Simulation summary

gaseous ZrCl4(AsH3)⁺ (doublet, cation of: (arsine)tetrachlorozirconium) was studied in ωB97X-D3(BJ), where its max. bond angle Cl-Zr-Cl equals 114 degrees.
Within rev-vdW-DF2//r2SCAN+rVV10, the reaction PCl3 → PCl2* + Cl* on bare Ge(100), with buckled dimers (p(2×2)) (1.28 nm² cell) (remark: r2SCAN+rVV10 missed its lab check on barriers; a lower path may exist) is found to have a ΔE‡ (from the adsorbed state) of 0.18 eV and a transition-state energy relative to the separated reactants of -0.53 eV.
Y-doped wurtzite Al0.83Sc0.17N with Y on 12.5% of cation sites (no applied stress, one SQS realization with cell contents Al34Sc8Y6N48, uniformly poled (one domain)) was studied in HSE06 (remark: the same calculation in r2SCAN+rVV10 missed its lab check), where its 33 component of the piezoelectric strain tensor d equals 17.6 pm/V, its 31 component of the piezoelectric strain tensor d equals -6.7 pm/V, its 15 component of the piezoelectric strain tensor d equals -3.0 pm/V and its film piezoelectric modulus d33,f under substrate clamping, along c equals 10.07 pm/V.
the gas-phase EI fragmentation pathway OsO2Cl2 + e⁻ → OsO2Cl + Cl⁺ + 2e⁻ was studied in B2GP-PLYP-D3(BJ)//ωB97X-D3(BJ) (remark: not checked against measurements), where its thermochemical onset at 0 K equals 15.46 eV.
Within r2SCAN+rVV10//rev-vdW-DF2, the reaction CH3CHCHCH2* → CH2CHCHCH2* + H* on Rh(111) (remark: the same calculation in rev-vdW-DF2 missed its lab check; the slab's lower magnetic state isn't used) is found to have an energy barrier for the surface reaction from the adsorbed initial state of 0.49 eV.
Within transition-state theory on optB88-vdW//r2SCAN+rVV10, the reaction O-H* + GaMe3 → O-GaMe2* + CH4 (GaMe3 = trimethylgallium) on amorphous SiO2 with 4.1 OH/nm² (surface cell area 1.45 nm², p = 10 Pa) (remark: r2SCAN+rVV10 missed its lab check on sticking probabilities; one patch of a glass that a learned potential made; the slab has a lower form) is found to have an Arrhenius activation energy referenced to the adsorbed state at 250 °C of 0.16 eV, a log10 of the first-order rate constant for reaction of the adsorbed species, in s⁻¹, at 250 °C of 11.1, a log10 of the rate constant of the reverse reaction in s⁻¹ at 250 °C of -1.6 and a log10 of the reaction probability per impingement at T = 250 °C of -0.7.
The reaction [C4H6O]H* + RuO4 → [C4H6O]ORuO2(OH)* at a full inhibitor layer of butanal (bound by butanal → C4H7O* + ½ H2; 3.8 per nm²) on clean Ru(0001) (supercell area of 1.57 nm²) was studied in r2SCAN+rVV10 (remark: its electronic state is in doubt), where its QTAIM charge of the reacting C atom at the transition state equals 0.80 e and its QTAIM charge of the reacting H atom at the transition state equals 0.10 e.
wurtzite-type AlN with magnesium substituted on 12.5% and silicon on 12.5% of the cation sites (cell and ions relaxed to zero stress, single Al36Mg6Si6N48 SQS cell) was studied in HSE06 (remark: this method missed its lab check), where its theoretical energy band gap (counting any defect levels) equals 4.40 eV.
Within rev-vdW-DF2, Mo-site Ru in free-standing 2H-MoS2 single layer (remark: such values missed their lab check) is found to have a double donor level (2+/+) above Ev of -0.15 eV, a double donor level (2+/+) below Ec of 1.88 eV, an ε(+2/+1) − E_vac of -6.31 eV, a donor level (+/0) above Ev of 0.66 eV, a donor level (+/0) below Ec of 1.07 eV and an ε(+1/0) − E_vac of -5.50 eV.
Within r2SCAN with HSE06 band edges, Co on Hf's site in monoclinic HfO2 (P21/c) (remark: this method missed its lab check on levels) is found to have a zero-phonon line energy E_ZPL for capture of an electron by the defect with charge -1 of 3.31 eV, a reorganization energy for electron capture by the q = -1 defect of 0.87 eV, a mean phonon energy ħω for electron capture at q = -1 of 69 meV, a lower bound on the HR factor for electron capture at charge -1 of 12.5, a classical electron capture barrier ΔEb (initial charge -1) of 1.71 eV and a PL band width W(300 K) for electron capture by the -1 state of 0.62 eV.
Within r2SCAN+rVV10, I41/amd TiO2 (anatase) as a freestanding (112) slab 6 cation layers thick (after adsorption of 1 NH3 per 29 Å² on each of the two surfaces) (remark: not checked against measurements) is found to have an average nearest-neighbour bond length in cation plane 1 counted inwards from the surface (mean of upper and lower faces) of 1.900 Å, an average nearest-neighbour bond length in cation plane 2 counted inwards from the surface (mean of upper and lower faces) of 1.939 Å and an average nearest-neighbour bond length in cation plane 3 counted inwards from the surface (mean of upper and lower faces) of 1.944 Å.
WF6 on Si0.5Ge0.5(100)-(2×1):H, one H on every dimer atom (molecular adsorption, coverage 0.82 nm⁻²) was studied in rev-vdW-DF2//r2SCAN+rVV10 (remark: not checked against measurements; the gap nearly closes, so it's sensitive to the cell and method; one random arrangement of the alloy), where its electronic adsorption energy ΔE_ads, exothermic negative equals -0.30 eV.
Within r2SCAN, an O atom (bonded to 1 In and 3 Zn; 3.68 Å from the defect) at interstitial H (charge -1; as a hydroxyl; nearest metals In at 2.5 Å, In at 2.6 Å, Zn at 2.6 Å, Zn at 2.7 Å and In at 2.9 Å) in amorphous mixed oxide of indium, gallium and zinc in the atomic proportions 5:1:6 (remark: such values missed their lab check; a learned potential made the glass; it may ionize in a larger cell; metals trap two of the electrons, and in HSE06 such forms are almost never as stable as charge +1; includes a lasting rearrangement of the glass; the sign means little, as η is near 1) is found to have an electric quadrupole coupling constant C_Q of the O-17 nucleus of 3.21 MHz and a quadrupole asymmetry parameter η of 0.95.
Within RPBE ΔSCF on r2SCAN+rVV10 geometries, a surface Co atom (bonded to 9 Co, and to Cl of the adsorbate; level with the adsorbate-free surface's top heavy atom; one of 6 alike) beside reacted MoOCl4 (split into Cl2MoO (on Co) and 2 × Cl (on Co)) on clean Co(0001) (surface concentration Γ = 1.19 nm⁻²) (remark: its lab check passed, but had no case like this; its calibration, in a metal, may not carry over; other products may be lower; about the mean of a spin-split line) is found to have a Co 2p3/2 core-level binding energy (CLBE, Fermi-level reference, aligned to one measured peak) of 778.09 eV.
an O vacancy with added 2 F near the interface of amorphous SiO2 on amorphous InGaZnO4 (0.7 Å into the amorphous InGaZnO4 from interface 2) was studied in r2SCAN (remark: one site in one model; not checked against measurements), where its Eb relative to 2 free F atoms (positive if bound), at fixed charge q = 0 equals 10.77 eV.
Within r2SCAN+rVV10, polar orthorhombic (Pca21) Hf0.5Zr0.5O2 with Si on 6.25% of the cation sites and uncompensated vacancies on 3.12% of the O sites (stress-free, one quasi-random Hf15Zr15Si2O62 cell) (remark: the polar phase is strongly distorted) is found to have a mean Z* of Si of 3.16 e, a mean Z* of Hf of 5.31 e, a mean Z* of Zr of 5.21 e and a mean Z* of O of -2.65 e.
Within transition-state theory on r2SCAN+rVV10 (no better than guessing on published processes), the initial uptake of dicarbonyl(cyclopentadienyl)(ethyl)ruthenium with no inhibitor on clean Ru(0001) surface versus an a-SiO2 surface with 4.1 OH groups per nm² (under 10 Pa of precursor) (remark: this method missed its lab check on sticking probabilities; first steps on ideal surfaces, not a film's selectivity; one patch of a glass that a learned potential made; the slab has a lower form; this approach missed its lab check on selectivity; uptake on Ru(0001) may be too high; uptake on SiO2 is rough) is found to have a log10 of the Ru(0001)/SiO2 uptake rate ratio at 150 °C of 6.3, a log10 of the Ru(0001)/SiO2 uptake rate ratio at 250 °C of 6.1 and a log10 of the Ru(0001)/SiO2 uptake rate ratio at 350 °C of 5.9.
Ag in place of one Al atom in the top plane of the Al/Ni-terminated NiAl(110) surface was studied in rev-vdW-DF2, where its vertical offset of Ag above the highest atoms of the clean substrate equals 0.17 Å, its Ag off-centering distance equals 0.17 Å, its closest silver–nickel contact distance equals 2.63 Å, its closest silver–aluminum contact distance equals 2.87 Å, its net Bader charge of Ag equals -0.24 e and its maximum host-atom displacement Δr_max equals 0.14 Å.
Within ωB97M-V/C-PCM//B3LYP-D4, the oxidation of the Si-Si bond in the SiGe cluster model SiH2(OH)-Si(GeH3)3 by aqueous H2O2 (microsolvated by 3 additional H2O, etchant at 1 M, multistep oxidative route, not the lowest identified) (remark: this method missed its lab check) is found to have a Δ‡G at 25 °C (greatest increase from the reactants or any preceding local minimum) of 93.4 kJ/mol.
An O atom (bonded to 4 In; 2.82 Å from the defect) at an O vacancy holding one H (charge +1; as H on metal; the missing O was bonded to 3 In; nearest metals In at 2.2 Å, In at 2.2 Å, In at 3.0 Å, Zn at 3.2 Å and In at 3.7 Å) in low-density amorphous InGaZnO4 (4.75 g/cm³) was studied in r2SCAN (remark: such values missed their lab check; a learned potential made the glass), where its electric quadrupole coupling constant C_Q of the O-17 nucleus equals 2.00 MHz and its quadrupole asymmetry parameter η equals 0.83.
Zr on In's site in bixbyite In2O3 (Ia-3) (C2-symmetric In site, charge +1, no free-carrier scattering) was studied in r2SCAN + T-matrix and Boltzmann transport (remark: this method missed its lab check on dopants that give free carriers; the defect's scattering is probably a little low), where its lattice thermal conductivity at 300 K for a defect concentration of 1 × 10¹⁷ cm⁻³ equals 13.4 W/m·K, its phonon thermal conductivity at 300 K and a defect density of 1 × 10¹⁸ cm⁻³ equals 13.4 W/m·K, its κ_lat(300 K) at a defect concentration of 1×10¹⁹ cm⁻³ equals 13.4 W/m·K, its phonon thermal conductivity at 300 K and a defect density of 1 × 10²⁰ cm⁻³ equals 13.1 W/m·K and its lattice part of the thermal conductivity at 300 K with 1 × 10²¹ defects per cm³ equals 11.3 W/m·K.
an isolated pair of neutral N and Fe atoms (lowest electronic state found, spin-unrestricted) was studied in scalar-relativistic MP2 (remark: unlike r2SCAN's), where its net number of unpaired electrons at 1.3 Å equals 1 and its net number of unpaired electrons at 1.4 Å equals 1.
polar orthorhombic ZrO2 whose cation sites are 3.12% La and 3.12% Al, with 1.56% of the O sites vacant to compensate (cell and ions relaxed to zero stress, single Zr30LaAlO63 SQS cell) was studied in r2SCAN+rVV10, where its average volume per cation equals 33.91 Å3 and its mean polar displacement of the anions from their fluorite sites equals 0.281 Å.
Within HSE06 on r2SCAN geometries, a Ga atom (neighbours O at 1.84, 1.90, 1.93 and 2.03 Å; nearest metal Ga at 3.11 Å; 1.94 Å from the defect) at an O vacancy holding one H (charge 0; as H on metal; the missing O was bonded to 3 Ga; nearest metals Ga at 1.8 Å, Ga at 1.8 Å, Ga at 1.9 Å, Ga at 3.1 Å and Ga at 3.7 Å) in a-Ga2O3 (remark: a learned potential made the glass; this form is never the stable one in HSE06) is found to have a site-projected s spin magnetisation (PAW sphere) of 0.003 electrons, a np↑ − np↓ within the atomic PAW sphere of 0.003 electrons and an atomic d spin population ρd within the PAW radius of 0.001 electrons.